First-principles data

According to DFT (r2SCAN), a Ga atom (bonded to 5 O; to 4 O without the defect; 2.57 Å from the defect) at interstitial H (charge -1; as a hydroxyl; nearest metals Zn at 2.3 Å, Zn at 2.5 Å, Ga at 2.6 Å, Ga at 2.6 Å and Zn at 2.7 Å) in amorphous In-Ga-Zn-O (In:Ga:Zn = 1:3:6) (remark: such values missed their lab check; a learned potential made the glass; it may ionize in a larger cell; metals trap two of the electrons, and in HSE06 such forms are almost never as stable as charge +1) has a ⁷¹Ga NMR quadrupolar coupling parameter C_Q of -14.0 MHz and an electric field gradient asymmetry parameter of 0.37.
At the LAK on r2SCAN geometries level, a Ga atom (neighbours O at 1.84, 1.89 and 1.91 Å; H at 1.55 Å; nearest metal Zn at 2.95 Å; 1.55 Å from the defect) at an O vacancy holding one H (charge +1; as H on metal; the missing O was bonded to 1 In and 2 Ga; nearest metals Ga at 1.8 Å, Ga at 2.2 Å, In at 3.3 Å, In at 3.4 Å and Ga at 3.5 Å) in amorphous In-Ga-Zn-O (In:Ga:Zn = 1:2:1) (remark: such values missed their lab check; a learned potential made the glass) shows a ⁷¹Ga NMR quadrupolar coupling parameter C_Q of -28.7 MHz and an electric field gradient asymmetry parameter of 0.19.
According to HSE06 on r2SCAN geometries, a Ga atom (bonded to 4 O; 2.59 Å from the defect) at interstitial H (charge +1; as a hydroxyl; nearest metals Ga at 2.4 Å, Ga at 2.6 Å, In at 2.7 Å, Ga at 2.8 Å and Ga at 3.0 Å) in amorphous In-Ga-Zn oxide (In:Ga:Zn = 2:3:1) (remark: such values missed their lab check; a learned potential made the glass) has a ⁷¹Ga NMR quadrupolar coupling parameter C_Q of 20.6 MHz.
According to LAK on r2SCAN geometries, a Ga atom (bonded to 4 O; 3.05 Å from the defect) at an O vacancy (charge +2; the missing O was bonded to 3 Ga; nearest metals Ga at 2.1 Å, Ga at 2.1 Å, Ga at 2.2 Å, Ga at 3.1 Å and Ga at 3.1 Å) in amorphous Ga2O3 (remark: such values missed their lab check; a learned potential made the glass) has a ⁷¹Ga NMR quadrupolar coupling parameter C_Q of -23.2 MHz.
According to HSE06 on r2SCAN geometries, a Ga atom (bonded to 4 O; to 5 O without the defect; 3.70 Å from the defect) at an O vacancy (charge 0; the missing O was bonded to 1 In and 2 Ga; nearest metals Ga at 1.3 Å, Ga at 1.4 Å, In at 2.6 Å, Ga at 3.3 Å and In at 3.7 Å) in amorphous In-Ga oxide (In:Ga = 1:5) (remark: such values missed their lab check; a learned potential made the glass; the sign means little, as η is near 1) has a ⁷¹Ga NMR quadrupolar coupling parameter C_Q of -16.8 MHz.
At the HSE06 on r2SCAN geometries level, a Ga atom (bonded to 5 O; 2.74 Å from the defect) at an O vacancy holding one H (charge +1; as H on metal; the missing O was bonded to 3 Ga; nearest metals Ga at 1.7 Å, Ga at 2.7 Å, Ga at 2.8 Å, Ga at 3.1 Å and Ga at 3.4 Å) in amorphous Ga-Zn oxide (Ga:Zn = 5:1) (remark: such values missed their lab check; a learned potential made the glass; the sign means little, as η is near 1) shows a ⁷¹Ga NMR quadrupolar coupling parameter C_Q of 32.4 MHz.
According to DFT (r2SCAN), a Ga atom (bonded to 4 O; 3.90 Å from the defect) at interstitial H (charge -1; as a hydroxyl; nearest metals Zn at 2.4 Å, Zn at 2.6 Å, Zn at 2.7 Å, Zn at 2.7 Å and Zn at 2.7 Å) in amorphous Ga-Zn oxide (Ga:Zn = 1:5) (remark: such values missed their lab check; a learned potential made the glass; metals trap two of the electrons, and in HSE06 such forms are almost never as stable as charge +1; includes a lasting rearrangement of the glass) has a ⁷¹Ga NMR quadrupolar coupling parameter C_Q of -11.4 MHz and an electric field gradient asymmetry parameter of 0.52.
At the DFT (r2SCAN) level, a Ga atom (bonded to 4 O; 3.36 Å from the defect) at interstitial H (charge -1; as a hydroxyl; nearest metals Ga at 2.5 Å, Zn at 2.6 Å, Zn at 2.8 Å, Zn at 2.8 Å and Ga at 3.1 Å) in amorphous Ga-Zn oxide (Ga:Zn = 1:1) (remark: such values missed their lab check; a learned potential made the glass; metals trap two of the electrons; includes a lasting rearrangement of the glass) shows a ⁷¹Ga NMR quadrupolar coupling parameter C_Q of -12.2 MHz and an electric field gradient asymmetry parameter of 0.87.
At the DFT (r2SCAN) level, a Ga atom (bonded to 4 O; 3.73 Å from the defect) at an O vacancy (charge +2; the missing O was bonded to 1 In and 2 Zn; nearest metals Zn at 1.9 Å, Zn at 2.2 Å, Zn at 2.6 Å, In at 3.0 Å and In at 3.4 Å) in amorphous In-Ga-Zn-O (In:Ga:Zn = 1:1:4) (remark: such values missed their lab check; a learned potential made the glass) shows a ⁷¹Ga NMR quadrupolar coupling parameter C_Q of 15.1 MHz and an electric field gradient asymmetry parameter of 0.78.
According to LAK on r2SCAN geometries, a Ga atom (bonded to 4 O; 3.51 Å from the defect) at an O vacancy with one H 2.4 Å away (charge -1; as H on metal; the missing O was bonded to 1 In and 2 Ga; the metals nearest to the vacant site are Ga at 1.3 Å, In at 1.9 Å, Ga at 2.2 Å, Ga at 3.6 Å and In at 3.6 Å) in amorphous InGaO_x (In/Ga = 1/1) (remark: such values missed their lab check; a learned potential made the glass; metals trap two of the electrons, and in HSE06 such forms are almost never as stable as charge +1) has a ⁷¹Ga NMR quadrupolar coupling parameter C_Q of 33.0 MHz.
According to HSE06 on r2SCAN geometries, a Ga atom (bonded to 4 O; 3.72 Å from the defect) at interstitial H (charge +1; as a hydroxyl; nearest metals Ga at 2.6 Å, Ga at 2.6 Å, Ga at 2.7 Å, Ga at 3.1 Å and In at 3.3 Å) in amorphous In-Ga oxide (In:Ga = 1:2) (remark: such values missed their lab check; a learned potential made the glass; includes a lasting rearrangement of the glass; the sign means little, as η is near 1) has a ⁷¹Ga NMR quadrupolar coupling parameter C_Q of -25.3 MHz.
At the LAK on r2SCAN geometries level, a Ga atom (bonded to 5 O; to 6 O without the defect; 3.14 Å from the defect) at interstitial H (charge +1; as a hydroxyl; nearest metals Ga at 2.3 Å, Ga at 2.4 Å, Ga at 2.7 Å, Ga at 3.0 Å and Ga at 3.0 Å) in amorphous In-Ga-Zn oxide (In:Ga:Zn = 1:4:1) (remark: such values missed their lab check; a learned potential made the glass) shows a ⁷¹Ga NMR quadrupolar coupling parameter C_Q of 21.4 MHz.